{"compound": "SiOCH model surface of methylated a-SiO₂ (2.8 Si-CH₃/nm², 1.4 OH/nm²)", "system": "reaction O-H* + RuCpEt(CO)2 → O-Ru(C5H5)(CO)2* + C2H6 (RuCpEt(CO)2 = dicarbonyl(cyclopentadienyl)(ethyl)ruthenium) at a full inhibitor layer of (dimethylamino)trimethylsilane (bound by SiMe3(NMe2) + H* → SiC3H9* + C2H7N; 0.7 per nm²), slab cell with a surface area of 1.45 nm²", "method": "r²SCAN+rVV10", "remark": "an unconfirmed saddle; one patch of a glass that a learned potential made; the slab may have a lower form", "net Bader charge of the reacting O atom at the TS [e]": -1.54, "net Bader charge of the reacting H atom at the TS [e]": 0.33, "net Bader charge of the reacting Ru atom at the TS [e]": 0.91, "net Bader charge of the reacting C atom at the TS [e]": -0.34}
{"compound": "wurtzite GaN with Y on 16.7% of the cation sites", "system": "(0001) film at -2% biaxial strain, one quasi-random Ga40Y8N48 cell, uniform polarization reversal through the layered hexagonal structure", "method": "r²SCAN", "remark": "not checked against measurements", "activation barrier for ferroelectric switching [meV per formula unit]": 505.9, "energy of the switched state relative to the initial state, with the dopant sites unchanged [meV per formula unit]": 4.3}
{"compound": "CoCl₂ (101̄4) surface", "system": "reaction Co* + Cl* + HBr(g) → CoBr* + HCl(g) at a top Co atom (originally bonded to 5 Cl), A = 1.49 nm² per surface cell", "method": "rev-vdW-DF2//r²SCAN+rVV10", "remark": "not checked against measurements", "reaction energy for uptake of the ligand [eV]": -0.15}
{"compound": "zinc-blende SiC (3C, F-43m) with 3.7% Sb substitution on the Si sublattice (1.8×10²¹ dopants/cm³)", "system": "neutral dopants in a periodic supercell, undoped r2SCAN lattice parameters, without SOC", "method": "LAK on r²SCAN geometries", "remark": "the same calculation in HSE06 missed its lab check", "Fermi level with the valence band maximum set to zero [eV]": 2.741, "electron optical effective mass [m₀]": 0.387, "ωp (unscreened) [eV]": 2.53}
{"compound": "gas-phase dissociative ionization e⁻ + CoCl2(OMe2) → CoCl2 + Me2O⁺ + 2 e⁻", "method": "B2GP-PLYP-D3(BJ)//ωB97X-D3(BJ)", "remark": "not checked against measurements", "thermochemical reaction threshold ΔE(0 K) [eV]": 10.76}
{"compound": "supported Ti_4 cluster on bare TaC(100)", "system": "non-reacted adsorption configuration", "method": "GGA-PBEsol", "remark": "the same calculation in r2SCAN+rVV10 missed its lab check; its magnetic state differs between methods", "energy of the heaped or upright form less the flat-lying form [eV]": 2.77}
{"compound": "Ir adatom on free-standing 1H-MoS₂ monolayer with a θ = 21.8° 5-7 tilt GB featuring Mo-Mo bonds", "system": "adsorbed state, relaxed", "method": "r²SCAN+rVV10", "atoms-in-molecules (AIM) charge on Ir [e]": -0.19, "shortest iridium–sulfur distance [Å]": 2.33, "shortest iridium–molybdenum distance [Å]": 2.50}
{"compound": "an O vacancy in amorphous Ga-Zn oxide (Ga:Zn = 1:1)", "system": "162-atom sample no. 7, Fermi level at the conduction band minimum, against ½O2", "method": "HISS", "remark": "a learned potential made the glass; not checked against measurements", "formation plus migration energy for long-range diffusion, from the lowest-energy site, charge state +2 [eV]": 6.19}